DFT results

formula & system & method & remark & result \\
\hline
nitrogen substituting for oxygen together with added fluorine near the amorphous Al$_{2}$O$_{3}$/amorphous InGaZnO$_{4}$ interface & distance from interface 1 into the amorphous InGaZnO$_{4}$: 2.5 Å & HSE06 & one site in one model; this method missed its lab check & isotropic hyperfine coupling constant A$_{iso}$ of the 14N nucleus with the most spin density, charge state +1 33.9 MHz \\
a Ga vacancy near the interface of Al2O3 on GaN(0001) & 3.4 Å into the GaN from interface 1, the Ga face, (0001), of GaN against Al2O3, at a site bonded to 4 N & HSE06 & one site in one model; the defect moves or rebonds away from this site; this method missed its lab check & isotropic hyperfine coupling constant A$_{iso}$ of the 14N nucleus with the most spin density, charge state +4 50.7 MHz \\
nitrogen substituting for oxygen together with added hydrogen near the amorphous HfO$_{2}$/amorphous In$_{3}$GaZn$_{2}$O$_{8}$ interface & distance from interface 1 into the amorphous In$_{3}$GaZn$_{2}$O$_{8}$: 6.4 Å & HSE06 & one site in one model; the passivant doesn't stay bonded at the defect; this method missed its lab check & isotropic hyperfine coupling constant A$_{iso}$ of the 14N nucleus with the most spin density, charge state +1 25.5 MHz \\
V_O + N near the interface of a-HfO$_{2}$ on a-InGa$_{3}$Zn$_{2}$O$_{8}$ & distance from interface 1 into the amorphous HfO$_{2}$: 5.8 Å & HSE06 & one site in one model; this method missed its lab check & isotropic hyperfine coupling constant A$_{iso}$ of the 14N nucleus with the most spin density, charge state +2 23.0 MHz \\
nitrogen substituting for oxygen together with added hydrogen near the amorphous HfO$_{2}$/amorphous InGaZn$_{4}$O$_{7}$ interface & distance from interface 1 into the amorphous InGaZn$_{4}$O$_{7}$: 0.5 Å & HSE06 & one site in one model; the passivant doesn't stay bonded at the defect; its depth differs with its charge; this method missed its lab check & isotropic hyperfine coupling constant A$_{iso}$ of the 14N nucleus with the most spin density, charge state +1 27.3 MHz \\
V_O with added N near the a-SiO$_{2}$/a-InGaZnO$_{4}$ interface (model 2) & distance from interface 1 into the amorphous SiO$_{2}$: 5.7 Å & HSE06 & one site in one model; this method missed its lab check & isotropic hyperfine coupling constant A$_{iso}$ of the 14N nucleus with the most spin density, charge state 0 22.5 MHz \\
an O vacancy with added N near the interface of amorphous Al2O3 on amorphous InGaZn4O7 & 1.9 Å into the amorphous Al2O3 from interface 1 & HSE06 & one site in one model; this method missed its lab check & isotropic hyperfine coupling constant A$_{iso}$ of the 14N nucleus with the most spin density, charge state 0 24.3 MHz \\
interstitial H near the Si$_{3}$N$_{4}$/Al$_{0.25}$Ga$_{0.75}$N interfaces on both polar faces & 5.0 Å into the amorphous Si3N4 from interface 1, the metal face, (0001), of Al0.25Ga0.75N against Si3N4, bonded to 1 N at charge +1, bonded to 1 Si at charge -1 & HSE06 & one site in one model; this method missed its lab check & isotropic hyperfine coupling constant A$_{iso}$ of the 14N nucleus with the most spin density, charge state 0 31.5 MHz \\
V_O + N near the interface of a-Al$_{2}$O$_{3}$ on a-In$_{3}$GaZn$_{2}$O$_{8}$ & distance from interface 2 into the amorphous In$_{3}$GaZn$_{2}$O$_{8}$: 6.7 Å & HSE06 & one site in one model; this method missed its lab check & isotropic hyperfine coupling constant A$_{iso}$ of the 14N nucleus with the most spin density, charge state +3 21.4 MHz \\